Simulation summary

| Formula | Case | Functional | Remark | Result |
|---|---|---|---|---|
| amorphous In-Ga-Zn oxide (In:Ga:Zn = 1:2:1) | Ga atom (with a share of the trapped electrons; neighbours O at 1.85, 1.85 and 1.95 Å; nearest metal In at 2.71 Å; 2.54 Å from the defect) at an O vacancy holding one H (charge -1; as H on metal; the missing O was bonded to 1 In and 2 Ga; nearest metals Ga at 1.9 Å, In at 2.0 Å, Ga at 2.5 Å, Zn at 2.7 Å and In at 3.1 Å) | LAK ΔSCF on r2SCAN geometries | not checked against measurements; a learned potential made the glass; metals trap two of the electrons, and in HSE06 such forms are almost never as stable as charge +1; includes a lasting rearrangement of the glass; without the cell's charged background, about 0.2 eV higher per unit of positive charge | gallium 2p core-level binding energy minus its mean value in the film without defects -0.74 eV |
| reaction Cu(dmap)2* → Cu(dmap)* + dmap* on Al-terminated θ-CuAl2(001) precovered with 5.5 C2H5 per nm² | 1.83 nm² cell, dmap: 1-dimethylamino-2-propoxide | harmonic transition-state theory on r2SCAN+rVV10//rev-vdW-DF2 | the same calculation in rev-vdW-DF2 missed its lab check on clean surfaces' barriers; the surface itself rearranges; the layer rearranges into a higher form than its reference, and a lower one may exist; an adsorbed state may be short-lived; it may split as it lands; may be too fast, as any rise to the separated fragments isn't counted | log₁₀ of the forward rate constant kf (s⁻¹) at 200 °C 3.4; log₁₀ of the forward rate constant kf (s⁻¹) at 300 °C 5.0; log₁₀ of the forward rate constant kf (s⁻¹) at 400 °C 6.0 |